{"formula": "orthorhombic Co₂Mn(001)", "sg": "No. 63", "case": "film 9.7 angstroms in thickness", "xc": "LDA", "DOS within ~0.2 eV of E_F [states/eV per atom]": 1.497, "spin polarisation in the vicinity of the Fermi level [%]": 3.48, "maximum spin magnetic moment on a single atom [μB]": 1.037}
{"formula": "SrMgAg", "case": "(100) film, about 9 Å thick (on the ordered crystal's own axes), with Cu for the outermost Ag", "xc": "HSE12+SOC", "theoretical band-gap energy [eV]": 0.0}
{"formula": "orthorhombic ordered In₀.₇₅Ga₀.₂₅Te₀.₂₅Se₀.₇₅", "sg": "No. 31", "case": "neutral Se-on-Ga antisite (SeGa), supercell size: 32 atoms", "xc": "HSE06+D3(BJ)", "theoretical largest gap near E_F [eV]": 0.942, "theoretical electronic gap between occupied and empty levels [eV]": 0.942, "net spin magnetisation per cell [μB]": 1, "maximum spin magnetic moment on a single atom [μB]": 0.486}
{"formula": "monoclinic CoGa₂TaZr₅", "sg": "No. 8", "case": "close dopant pair", "xc": "rMS-RPBEl", "remark": "doubtful: it includes the strain energy of another functional's geometry", "pair binding energy (negative = bound) [eV]": 0.376}
{"formula": "tetragonal Pd₃Pt₁₂V", "sg": "No. 123", "xc": "rev-vdW-DF2", "DOS within ~0.4 eV of E_F [states/eV per atom]": 1.363}
{"formula": "hexagonal Al₂CIn", "sg": "No. 194", "case": "Pb-for-In substitution (PbIn), site fraction 1/8", "xc": "PBEsol", "DOS within ~0.4 eV of E_F [states/eV per atom]": 0.165}
{"formula": "monoclinic Al₅As₆Ga₂P", "sg": "No. 8", "case": "neutral P-on-Ga antisite (PGa) (next to 4 As), 28-atom cell, chemical potentials of the pure elements", "xc": "PBEsol", "energy of formation [eV]": 2.3}
{"formula": "Ni3Au2CuSn6", "sg": "P-31m", "case": "(10-10) surface, 18.3 Å film", "xc": "HSE06", "theoretical band-gap energy [eV]": 0.0}
{"formula": "monoclinic AsPd₂Se(001)", "sg": "No. 14", "case": "film 11.4 angstroms in thickness", "xc": "HSE06", "theoretical band-gap energy [eV]": 0.0}
{"formula": "alpha-cristobalite germanium(IV) oxide(101)", "case": "film 12.3 angstroms in thickness", "xc": "LDA", "VBM depth below vacuum [eV]": 8.6}
{"formula": "B2 IrAl", "sg": "Pm-3m", "case": "Rh substituting for Ir, 1 in 16", "xc": "mBEEF", "DOS within ~0.4 eV of E_F [states/eV per atom]": 0.325}
{"formula": "orthorhombic F₅HHfK₂", "sg": "No. 38", "xc": "r²SCAN", "mean nearest-neighbour (NN) separation for fluorine [Å]": 2.127}
{"formula": "tetragonal strontium tellurate", "sg": "No. 88", "case": "neutral vacant O site (VO), 24-atom cell, chemical potentials of the pure elements", "xc": "PBEsol", "energy of formation [eV]": 1.1}
{"formula": "Ga₂Mn₂Sn", "case": "(0001) thin film, roughly 15 angstroms thick, using the ordered phase's crystallographic axes", "xc": "PBEsol", "net magnetic moment μ [Bohr magnetons per atom]": 1.0}
{"formula": "tetragonal Ba₄Ca₅", "sg": "No. 139", "xc": "PBEsol", "DOS within ~0.4 eV of E_F [states/eV per atom]": 1.522}
{"formula": "orthorhombic In₇Sn₅", "sg": "No. 25", "xc": "HSE06", "formation energy from the elements [eV per atom]": 0.1}